Crystal & Method & Remark & ΔE of reaction with adsorbates at infinite separation [eV] \\
\hline
elementary step cyclo[CH(O)CHCHCHCHCH]* → cyclo[CCHCHCH(O)CHCH]* + H* on the Mo(110) surface & optB88-vdW//rev-vdW-DF2 & not checked against measurements & 0.11 \\